Mg0.5Pd0.5F2 (P42/mnm), random alloy
functional: HSE06 hybrid DFT
calculated band-gap energy: 3.61 eV

Ba₂TmCu₃O₆ (barium thulium copper oxide) (P4/mmm), (102) facet, a half-occupied layer of Tm termination above O
functional: r2SCAN meta-GGA
remark: 4f moments left out
sphere-integrated magnetisation of the outermost copper atoms: 0.07 μ_B

Sr₃As₄ (strontium arsenide) (Fdd2), sulfur at the arsenic position, Wyckoff site 16b, x = 0.09, y = 0.33, z = 0.48, growth conditions minimizing the defect formation energy
functional: r2SCAN+rVV10 with HSE06 band edges
formation energy in the +1 charge state with the Fermi level at the valence band maximum: 0.80 eV
formation energy in the -1 charge state with the Fermi level at the valence band maximum: 1.84 eV

β-tin difluoride(101) surface, Sn termination above F
functional: r2SCAN meta-GGA
calculated band gap at the surface: 3.66 eV

ZrSiO4 (I41/amd), Ge migration by the interstitial mechanism, zircon-type, charge 0
functional: HSE06 hybrid DFT
energy barrier for migration along [0 0 1]: 0.29 eV

Y₄GeTe₄ (C2/m), iodine at the tellurium position, 4i Wyckoff site with reduced coordinates (0.4, 0, 0.6)
functional: HSE06 hybrid DFT
transition level ε(0/+) measured from the VBM: 0.17 eV
donor ionization energy (0/+): 0.00 eV

LiMg₂InSe₄ (lithium magnesium indium selenide) (Pmn2₁), nitrogen at the selenium position, position 2a, x/a = 0, y/b = 0.83, z/c = 0.12
functional: r2SCAN+rVV10 with HSE06 band edges
number of unpaired spins in charge state +3: 0.00
number of unpaired spins in charge state +1: 0.00
number of unpaired spins in charge state 0: 1
number of unpaired spins in charge state -1: 0.00

baddeleyite (zirconium(IV) oxide), complex of magnesium at the zirconium position and gallium at the zirconium position
functional: HSE06 hybrid DFT
complex binding energy (> 0 is attractive) for (Ga_Zr-Mg_Zr)³⁻ from Ga_Zr⁻ + Mg_Zr²⁻: -0.16 eV

In3SbS6 (P21/m), (001) surface, ending in S over In, S and In, from the bulk band edges
functional: r2SCAN+rVV10
electron affinity (EA): 4.66 eV

Cr2(CN2)3 (R-3c), (10-11) surface, ending in N over CN
functional: r2SCAN meta-GGA
surface formation energy: 0.99 J/m^2

Ti₅Si₀.₇₅Ga₂.₂₅ (P6₃/mcm), random solid solution
functional: r2SCAN meta-GGA
mean abs. μ_spin in Ti spheres: 0.19 μ_B

CdInSbTe(112̄0) surface (R3m), CdInSbTe termination above CdInSbTe, from the bulk band edges
functional: r2SCAN+rVV10
electron affinity (EA): 4.48 eV

NaI₃O₈ (P4̄), sodium vacancy, 1c site (0.5, 0.5, 0)
functional: HSE06 hybrid DFT
transition level ε(−/3+) measured from the VBM: 1.45 eV
transition level ε(−/3+) measured down from the CBM: 3.20 eV

Fe₂Mn₀.₇₅V₀.₂₅Al (I4/mmm), random solid solution
functional: r2SCAN meta-GGA
remark: The cell didn't keep the structure that is given, since it was strained by 11%, so its values are those of a distorted form
ΔEf: -0.12 eV atom⁻¹

DyIrIn (P-62m), (10-10) surface, ending in Dy over Ir
functional: r2SCAN meta-GGA
directionally averaged tensile surface stress: 0.5 N/m

LaAlO3 (R-3c), Mg migration by the interstitial mechanism, rhombohedral, charge +2
functional: r2SCAN meta-GGA
remark: 2 of the search's elastic bands or relaxations gave no result, which could hide a lower path
3D migration energy barrier Em: 0.70 eV